DFT results

Calculations on yttrium nickel borocarbide (#139) with PBEsol yield a ΔEf of -0.56 eV atom⁻¹.
With PET-OMAD-S (machine-learned potential), we obtain for ordered Sc₀.₂₅Al₀.₇₅N (#8) (Cm-type order, 46% pairs of dissimilar atoms) a mean atomic volume of 11.3 A^3/atom.
With PBEsol, we obtain for hexagonal close-packed palladium (under +6.75% shear between [11̄00] and [0001]) a mean distance to the closest neighbouring atom of 2.702 angstrom, a shortest Pd nearest-neighbour distance of 2.702 angstrom and a longest Pd bond length in the first coordination shell of 2.885 angstrom.
Calculations on F6 K2 Mg1 Sn1 (#225) (under an applied pressure of 5 GPa) with PBEsol yield a calculated VBM–CBM gap of 3.86 eV.